DFT results

ordered Sn₀.₅Si₀.₅O₂ [Cc] (+5.4% shear strain between [010] and [001]) was studied in PBE, where its strain energy per atom equals 2.404 meV atom⁻¹ and its shear stress equals 0.770 GPa.